## LaScGa2 (space group Fm-3m, cubic)
PBEsol results
elastic Debye temperature: 301.6 K

## Pb2Ge2STe3 (space group R3m, rhombohedral)
PET-OMat-S (machine-learned potential) results
remark: without LO-TO splitting
highest zone-center phonon: 203 cm⁻¹

## InGaAl2N4 (space group I-4, tetragonal), (001) plane strained biaxially by +1.5%
HSE06 results
calculated band gap: 3.20 eV

## K2PbSb2 (space group Ibam, orthorhombic)
HSE06 results
calculated band gap: 0.58 eV

## ZrMn2O6 (space group P-31m), at 10 GPa
r2SCAN+rVV10 results
remark: not the ground state
largest spin moment on one atom: 2.568 μB

## BaAsBS4 (space group C2/m, monoclinic)
HSE06 results
calculated band gap: 3.18 eV

## BaMgCuAs2 (space group I-4m2, tetragonal)
HSE06 results
remark: doubtful: it relaxed to a cell whose proportions differ from the given one's by over 8%
density of states within about 0.2 eV of the Fermi level: 0.416 states/eV per atom
shear modulus (Hill average): 28.29 GPa
Young's modulus (Hill average): 71.87 GPa
elastic constant C11: 112.0 GPa
elastic constant C12: 22.00 GPa
elastic constant C13: 36.77 GPa

## EuIr3B2 (space group P6/mmm, hexagonal)
HSE06 results
remark: without LO-TO splitting
highest zone-center phonon: 662 cm⁻¹

## CGe2Si2 (space group R3m, rhombohedral)
PET-OMAD-S (machine-learned potential) results
shear modulus (Hill average): 50.88 GPa
Young's modulus (Hill average): 130.3 GPa
elastic constant C11: 156.8 GPa
elastic constant C12: 51.83 GPa
elastic constant C13: 65.55 GPa
elastic constant C33: 230.9 GPa

## MnSiAl (space group P4_2/mmc, tetragonal)
PBEsol+SOC results
density of states within about 0.2 eV of the Fermi level: 0.521 states/eV per atom
largest spin moment on one atom: 1.019 μB
largest orbital moment on one atom, in size: 0.007 μB

## Sb4O2S2TeSe (space group Cm), +2% uniaxial strain along [010], other dimensions held
GW (G0W0@r2SCAN) results
calculated smallest direct gap: 1.445 eV

## Cu3Au3As2 (space group Fmmm, orthorhombic)
r2SCAN results
electron effective mass: 0.13 electron masses